Computed values

Task: estimate the LDA result for rs-CaO (16-f.u. supercell, 2 Ca replaced with Be) (one quasi-random cell, stress-free) (remark: not checked against measurements).
Answer: ΔE vs. 0.875 rocksalt CaO + 0.125 wurtzite BeO 215.8 meV per formula unit